{"compound": "gaseous BH3(NMe3)⁺", "system": "doublet, cation of: trihydrido(trimethylamine)boron", "method": "ωB97X-D3(BJ)", "max. bond angle H-B-N [deg]": 120}
{"compound": "pair of neutral N and Al atoms in vacuum", "system": "lowest state identified, atoms colliding head-on, vs. initial relative kinetic energy", "method": "scalar-relativistic ωB97M-V", "remark": "not checked against measurements", "minimum approach distance at an energy of 1 eV [angstrom]": 1.357, "minimum approach distance at an energy of 3 eV [angstrom]": 1.284, "minimum approach distance at an energy of 10 eV [angstrom]": 1.143, "minimum approach distance at an energy of 30 eV [angstrom]": 0.946, "minimum approach distance at an energy of 100 eV [angstrom]": 0.675, "minimum approach distance at an energy of 300 eV [angstrom]": 0.4726}
{"compound": "MeNH2 adsorbed on bare monoclinic ZrO2(-111)", "system": "0.75 intact molecules per nm²", "method": "ωB97M-V//r2SCAN+rVV10", "adsorption energy E_ads (negative = exothermic) [eV]": -1.53}
{"compound": "gas-phase dissociative electron attachment e⁻ + PH(OMe) → P(OMe) + H⁻", "method": "ωB97M-V//ωB97X-D3(BJ)", "remark": "not checked against measurements", "0 K thermochemical threshold energy [eV]": 2.40}
{"compound": "diffusion of Cd along the Σ9 (221)[1-10] symmetric tilt grain boundary of fcc Cu", "method": "GGA-PBEsol", "remark": "the same calculation in r2SCAN missed its lab check; may depend on the cell's width", "diffusion barrier of the Cd interstitial or interstitialcy along [11-4] [eV]": 0.78}
{"compound": "tetragonal (P42/nmc) HfO2 with Gd on 6.25% of the cation sites and Ta on 6.25% of the cation sites", "system": "stress-free, one quasi-random Hf28Gd2Ta2O64 cell", "method": "GGA-PBEsol", "remark": "not checked against measurements; the tetragonal cell is distorted, and is tetragonal only on average", "mean electronic dielectric constant": 5.19}
{"compound": "amorphous InGaZnO4 (cooled at 270 K/ps)", "system": "Zn atom (bonded to 4 O; 2.70 Å from the defect) at interstitial H (charge -1; as a hydroxyl; nearest metals Ga at 2.2 Å, Ga at 2.3 Å, Ga at 2.6 Å, Zn at 2.7 Å and Ga at 2.8 Å)", "method": "LAK on r2SCAN geometries", "remark": "such values missed their lab check; a learned potential made the glass; metals trap two of the electrons, and in HSE06 such forms are almost never as stable as charge +1; includes a lasting rearrangement of the glass", "nuclear quadrupole coupling constant C_Q of ⁶⁷Zn [MHz]": -30.1}
{"compound": "[FeF3(H2O)3] = [FeF3(OH)(H2O)2]⁻ + H⁺ in aqueous solution", "method": "PBE0-D3(BJ)/SMD//B3LYP-D4 with no outer waters and a literature proton hydration energy", "remark": "the same calculation in ωB97M-V/SMD missed its lab check; the method's mean absolute error on like measurements is 4.1 log units", "−log₁₀ Ka (T = 25 °C)": 7.9}